| Crystal | Case | Method | Remark | Result |
|---|---|---|---|---|
| Si₀.₅Ge₀.₅(100)-(2×1):F (one F per dimer atom) | etch step F2(g) → F (on a further Ge) + F (on the site's neighbour Ge and a further Si), with the surface's Ge-Si parted (the first reaction of F2 near the Ge-Ge back bond of (*Ge)(*Si)(*SiF)GeF), near the site: one Ge that starts bonded to Si at 2.37, Ge at 2.43, Ge at 2.45 and Ge at 2.45 Å, 1.22 nm² cell | r2SCAN+rVV10 | its k-points omit Γ, so the gap may be too wide; one random arrangement of the alloy | E_HOMO − E_vac of the slab before reaction -7.05 eV; vacuum-referenced lowest unoccupied eigenvalue of the slab prior to the step -5.64 eV |
| α-cristobalite SiO2(101) with 4.9 NH2 per nm² | etch step (*O)3SiF + HF(g) → (*O)2SiF2 + *OH (HF breaking the Si-O back bond, with a neighbouring group of the surface as the proton's relay), 1.63 nm² cell | r2SCAN+rVV10 | the surface is metastable, as it has a lower form | E_HOMO − E_vac of the slab before reaction -5.86 eV; vacuum-referenced lowest unoccupied eigenvalue of the slab prior to the step -0.60 eV; Δμz per cell (surface with adsorbed products − initial surface, z pointing out of the surface) -0.08 e Å |